Simulation summary

When a (110)-oriented slab of AlZnIr2 (about 13 Å thick) is calculated with vdW-DF-C09, the calculated electronic band gap is 0.00 eV. We ran r2SCAN on the (010) Si3C2Ge surface (Cm) (9.3 Å film) and found that its calculated electronic band gap is 0.00 eV.